La2Sb2AsTe (P4/nmm)
functional: r²SCAN+rVV10
mass per unit volume: 6.82 g/cm3
decomposition energy (negative if stable): 108 meV atom⁻¹
cohesive energy Ec: 4.52 eV/atom
N(EF): 0.64 per eV per atom

orthorhombic MgH2F4 (Pnnm, no. 58)
functional: r²SCAN+rVV10
mass per unit volume: 2.46 g/cm3
decomposition energy (negative if stable): 27 meV atom⁻¹
cohesive energy Ec: 4.03 eV/atom

tetragonal VMnCuS4 (P-42c, no. 112)
functional: r2SCAN
mass per unit volume: 2.80 g/cm3
cohesive energy Ec: 4.19 eV/atom

FeSi-type ZrSb
functional: r2SCAN
mass per unit volume: 7.75 g/cm3
decomposition energy (negative if stable): 9 meV atom⁻¹
cohesive energy Ec: 4.92 eV/atom
N(EF): 0.44 per eV per atom

orthorhombic LiNa5O3 (Cmme, no. 67)
functional: PBE
mass per unit volume: 2.32 g/cm3
decomposition energy (negative if stable): 48 meV atom⁻¹
cohesive energy Ec: 3.08 eV/atom

triclinic Mg2P2O7·2H2O (P1, no. 1)
functional: r2SCAN
mass per unit volume: 2.85 g/cm3
cohesive energy Ec: 4.79 eV/atom

L12 Rh3Sc
functional: PBE
mass per unit volume: 9.71 g/cm3
decomposition energy (negative if stable): -81 meV atom⁻¹
cohesive energy Ec: 5.93 eV/atom
N(EF): 1.01 per eV per atom

BaZrN2 (R-3m)
functional: r²SCAN+rVV10
mass per unit volume: 6.75 g/cm3
decomposition energy (negative if stable): 165 meV atom⁻¹
cohesive energy Ec: 5.88 eV/atom

Er5Si2Sb2 (Cmce)
functional: LDA
mass per unit volume: 8.99 g/cm3
N(EF): 0.74 per eV per atom

triclinic Mn4F11 (P1, no. 1)
functional: r²SCAN+U+rVV10
mass per unit volume: 3.60 g/cm3
decomposition energy (negative if stable): 69 meV atom⁻¹

rhombohedral Pb7Tl2S10 (R3m, no. 160)
functional: r2SCAN
mass per unit volume: 6.94 g/cm3
decomposition energy (negative if stable): 107 meV atom⁻¹
cohesive energy Ec: 3.27 eV/atom
N(EF): 0.08 per eV per atom

monoclinic NpCuO4 (P2_1/c, no. 14)
functional: r2SCAN
mass per unit volume: 7.85 g/cm3
cohesive energy Ec: 5.51 eV/atom

orthorhombic Ni2SrSi (Pmmn, no. 59)
functional: PBE
mass per unit volume: 5.15 g/cm3
decomposition energy (negative if stable): -82 meV atom⁻¹
cohesive energy Ec: 4.43 eV/atom
N(EF): 0.38 per eV per atom

Rh2O3 (R-3c), no spin
functional: PBE
mass per unit volume: 7.77 g/cm3
cohesive energy Ec: 4.83 eV/atom
lab value: Rh2O3 (rhombohedral, R-3c): density 8.2 g/cm³

CoNiBe3 (P4/mmm)
functional: r2SCAN
mass per unit volume: 5.70 g/cm3
decomposition energy (negative if stable): 18 meV atom⁻¹
cohesive energy Ec: 4.46 eV/atom
N(EF): 0.27 per eV per atom

VS2I2 (P-1)
functional: r²SCAN+rVV10
mass per unit volume: 4.44 g/cm3
decomposition energy (negative if stable): 44 meV atom⁻¹
cohesive energy Ec: 3.40 eV/atom

rhombohedral V2CO (R-3m, no. 166)
functional: r2SCAN
mass per unit volume: 5.82 g/cm3
decomposition energy (negative if stable): 151 meV atom⁻¹
cohesive energy Ec: 6.28 eV/atom
N(EF): 0.50 per eV per atom

GaCrIrO6 (P42nm)
functional: r2SCAN
mass per unit volume: 7.53 g/cm3
cohesive energy Ec: 5.00 eV/atom

hexagonal NbScN2 (P6_3/mmc, no. 194)
functional: r2SCAN
mass per unit volume: 6.38 g/cm3
decomposition energy (negative if stable): -119 meV atom⁻¹
cohesive energy Ec: 6.88 eV/atom

monoclinic MoGdBa2O6 (C2/m, no. 12)
functional: r²SCAN+U
mass per unit volume: 6.83 g/cm3
decomposition energy (negative if stable): -35 meV atom⁻¹

hexagonal LuNaO2 (P6_3/mmc, no. 194)
functional: PBE
mass per unit volume: 6.98 g/cm3
decomposition energy (negative if stable): 20 meV atom⁻¹
cohesive energy Ec: 5.63 eV/atom

tetragonal ZnNb5Si2 (I4/mcm, no. 140)
functional: r2SCAN
mass per unit volume: 7.46 g/cm3
cohesive energy Ec: 5.89 eV/atom
N(EF): 0.44 per eV per atom

tetragonal Mn3CoTe4 (I-42m, no. 121)
functional: r²SCAN+rVV10
mass per unit volume: 5.45 g/cm3
cohesive energy Ec: 3.56 eV/atom

triclinic Al2Cs2S3Br2 (P-1, no. 2)
functional: PBE
mass per unit volume: 2.87 g/cm3
decomposition energy (negative if stable): 2 meV atom⁻¹
cohesive energy Ec: 3.64 eV/atom